Computed values

amorphous Ge0.35Sb0.32Te0.33 by r2SCAN with HSE06's shift (remark: a learned potential made the glass) → n at 1550 nm 5.384
amorphous Mg64Si36 oxynitride with 30% N by r²SCAN (remark: a learned potential made the glass) → formation energy per atom -2.298 eV/atom
amorphous As0.18Se0.49S0.33 by r2SCAN with HSE06's shift (remark: a learned potential made the glass; this method failed a lab check: Tauc gap, between like materials) → computed optical band gap (Tauc) 1.66 eV
amorphous As0.05Se0.68S0.27 by r2SCAN with HSE06's shift (remark: a learned potential made the glass) → n at 1550 nm 2.476